1. ordered Ge0.5SiSn0.5C in P63mc, neutral Sn antisite on the Ge site, 36-atom host supercell: DFT (LDA) DOS within ~0.4 eV of EF 0.164 states/eV per atom
2. Y2Sn3Sb in I41/amd: DFT (PBEsol) DOS within ~0.4 eV of EF 0.386 states/eV per atom
3. In5Sn2Bi4 in P2/m: DFT (PBEsol) DOS within ~0.4 eV of EF 0.501 states/eV per atom
4. LaCr2Si2C in P4/mmm, neutral La vacancy, 24-atom cell: hybrid DFT (HSE06) (remark: doubtful: the cells may be in different spin or electronic states, so their differences needn't come from the stated change) DOS within ~0.4 eV of EF 0.284 states/eV per atom